First-principles data

r2SCAN+D3(BJ) gives monoclinic ZrSn3S8 in P2/m (remark: doubtful: it includes the strain energy of another functional's geometry) a ΔEf of -0.89 eV atom⁻¹.